HfNiSc, (001)-oriented film, about 8 Å thick, orientation given in the ordered crystal's axes, with titanium in place of the outermost scandium / r2SCAN / net spin moment: 0.25 μB/atom
Ni8Te(001) slab (I4/mmm), t_film = 7.2 Å / r2SCAN / net spin moment: 0.53 μB/atom